First-principles data

1. rhombohedral Ta₂Cr₂O₁₁ [R3̄m]: r2SCAN+D3(BJ) formation energy -2.36 eV per atom
2. trigonal Co₂NiTe₆ [P3̄1m]: MS1 (remark: doubtful: it includes the strain energy of another functional's geometry) formation energy -0.31 eV per atom